DFT results

* a Si dangling bond (backed by two Si and one Ge) near the interface of SiO2 on Si0.75Ge0.25(110) strained to Si, 0.8 Å into the Si0.75Ge0.25 from interface 2, total charge +1, reaction: Si-H + H in a bond of the channel → bare Si + H2: DFT-r2SCAN (remark: one path at one site in one model; the reactants have a lower arrangement; the same calculation in HSE06 missed its lab check) energy of the initial state relative to the neutral dangling bond alone, H2 in the gas and a hole at the valence edge of Si0.75Ge0.25 0.34 eV